Simulation summary

near-interface oxygen vacancy in a-ZrO$_2$/a-Al$_2$O$_3$, 3.0 Å deep in the a-Al$_2$O$_3$ layer measured from interface 1, bonded to 3 Al; r2SCAN meta-GGA (remark: one site in one model; a metastable level in HSE06; the glass itself may hold the carrier; not converged with the cell's size; a lower structure may be missing; the same calculation in HSE06 missed its lab check); (+2/+1) charge transition level above the VBM of amorphous ZrO$_2$: 3.90 eV